First-principles data

Compound	Functional	Remark	Migration energy of the Ag–vacancy pair on Cu sites along [310] [eV]	Migration energy of the Ag–vacancy pair on Cu sites along [-130] [eV]	Ag interstitial/interstitialcy migration energy, [310] direction [eV]	Ag interstitial/interstitialcy migration energy, [-130] direction [eV]
Ag diffusion along the fcc-Cu (001) Σ5 twist grain boundary	RPBE	the same calculation in r2SCAN missed its lab check	0.40	0.50	0.72	0.70